Formula & Symmetry & Method & Result \\
\hline
CsHgCo$_2$Br$_8$ & R$\bar{3}$, no. 148 & r²SCAN+U+rVV10 & formation energy per atom -0.75 eV per atom \\
ScHfPd$_4$Si$_2$ & Amm2, no. 38 & r²SCAN & volume per atom 15.8 Å³ per atom \\